1. Sc2InN3 in #164: GGA-PBE hole effective mass m_h* harmonically averaged over directions 0.404 m_e
2. Se3As2S11 in #2: PBE+D3(BJ) hole effective mass m_h* harmonically averaged over directions 1.309 m_e
3. BaHfTi2O7 in #74, at 8 gigapascals: r²SCAN (remark: doubtful: the result may have an error that comes from the set-up or the analysis) hole effective mass m_h* harmonically averaged over directions 0.710 m_e
4. willemite-II Si3N4, [001] axis strained by +3%, remaining dimensions unchanged: GGA-PBE (remark: doubtful) hole effective mass m_h* harmonically averaged over directions 1.387 m_e
5. Sn2HfSiO8 in #3, in the unit cell of Sn2GeSiO8: GGA-PBEsol hole effective mass m_h* harmonically averaged over directions 2.150 m_e
6. AlB3N4 in #44, at 0.5 gigapascals: revPBE+D3(BJ) (remark: doubtful) hole effective mass m_h* harmonically averaged over directions 1.149 m_e
7. Na6SbAsO8 in #195: SCAN hole effective mass m_h* harmonically averaged over directions 4.142 m_e
8. AlB5N6 in #8, under biaxial strain of +0.8% in the (001) plane: GFN1-xTB (tight binding) (remark: doubtful) hole effective mass m_h* harmonically averaged over directions 2.188 m_e
9. InBN2 in #115: GGA-PBEsol hole effective mass m_h* harmonically averaged over directions 0.296 m_e, Voigt–Reuss–Hill shear modulus 114.2 GPa, aggregate Young's modulus Y (VRH) 292.1 GPa, second-order elastic constant C11 399.7 GPa, second-order elastic constant C12 73.37 GPa
10. Pb2ZrSnO6 in #38, under biaxial strain of -1% in the (001) plane: GGA-PBE hole effective mass m_h* harmonically averaged over directions 0.631 m_e
11. O3-LiCoO2: BLYP hole effective mass m_h* harmonically averaged over directions 4.000 m_e
12. NaLiB2O4 in C2: GGA-PBE hole effective mass m_h* harmonically averaged over directions 3.106 m_e, energy measured from that of the I-4 ordering with an unlike-pair fraction of 100% -2.150 meV per atom
13. Ba3HfTi2O9 in #25, +0.8% axial strain in the [010] direction: GGA-PBE (remark: doubtful) hole effective mass m_h* harmonically averaged over directions 1.325 m_e
14. GeO2 in #9: r²SCAN (remark: doubtful) hole effective mass m_h* harmonically averaged over directions 4.978 m_e
15. spinel Y2CdS4 in #227, under biaxial strain of +1% in the (001) plane: r2SCAN+D3(BJ) hole effective mass m_h* harmonically averaged over directions 0.623 m_e
16. WMoO6, two-dimensional crystal, in-plane uniaxial ε = -2%, ⊥ shortest lattice translation: GGA-PBEsol hole effective mass m_h* harmonically averaged over directions 1.179 m_e
17. GaB2N3 in #44: GGA-PBEsol (remark: doubtful) hole effective mass m_h* harmonically averaged over directions 0.702 m_e
18. In2SeS in #187: PBEsol+D3(BJ) hole effective mass m_h* harmonically averaged over directions 0.146 m_e
19. NaLiAs2Se4 in #8: LDA hole effective mass m_h* harmonically averaged over directions 0.442 m_e
20. CrMoO6 in P21/m, -2.25% biaxial strain in the (001) plane: rev-vdW-DF2 (remark: doubtful) hole effective mass m_h* harmonically averaged over directions 1.728 m_e
21. K4Cl3Br in #47, under biaxial strain of -1.2% in the (010) plane: LDA hole effective mass m_h* harmonically averaged over directions 0.882 m_e, total energy per atom referenced to zero strain 1.284 meV per atom, avg. in-plane stress (+ = tension) -0.648 GPa
22. Na2MoO4 in #63: r²SCAN hole effective mass m_h* harmonically averaged over directions 2.143 m_e
23. FeAsS in #14: RPBE (remark: doubtful) hole effective mass m_h* harmonically averaged over directions 1.782 m_e
24. Mg2CdZnO4 in Pm, +3.38% shear strain between [001] and [010]: mBJ (remark: doubtful) hole effective mass m_h* harmonically averaged over directions 1.433 m_e
25. Ga4I7 in R-3m: r²SCAN hole effective mass m_h* harmonically averaged over directions 1.123 m_e
26. γ-CuI, +2% biaxial (111) strain at constant perpendicular cell length: RPBE+U hole effective mass m_h* harmonically averaged over directions 0.569 m_e, total energy per atom referenced to zero strain 4.475 meV per atom, avg. in-plane stress (+ = tension) 1.172 GPa; vs measured: unstrained CuI (γ, F-43m): hole mass = 1.4 m_e
27. Pb6SeTe5 in #10: GGA-PBE (remark: doubtful) hole effective mass m_h* harmonically averaged over directions 0.115 m_e
28. Se5S in #1, +1% axial strain in the [001] direction: GLLB-SC (remark: doubtful) hole effective mass m_h* harmonically averaged over directions 0.505 m_e
29. CsSr2AsCl2 in P-6m2: PW91 hole effective mass m_h* harmonically averaged over directions 0.740 m_e, Voigt–Reuss–Hill shear modulus 11.05 GPa, aggregate Young's modulus Y (VRH) 28.60 GPa, second-order elastic constant C11 41.44 GPa, second-order elastic constant C12 19.79 GPa
30. MgIn2GeO6 in #187: r²SCAN (remark: doubtful) hole effective mass m_h* harmonically averaged over directions 7.844 m_e
31. Sc2InGaO6 in #164, [11-20] axis strained by +3%, remaining dimensions unchanged: GGA-PBE hole effective mass m_h* harmonically averaged over directions 0.627 m_e, total energy per atom referenced to zero strain 7.074 meV per atom, tension-positive uniaxial stress 6.110 GPa
32. cubic BaTiO3 in #221, +0.5% axial strain in the [110] direction: vdW-DF-C09 (remark: doubtful) hole effective mass m_h* harmonically averaged over directions 1.106 m_e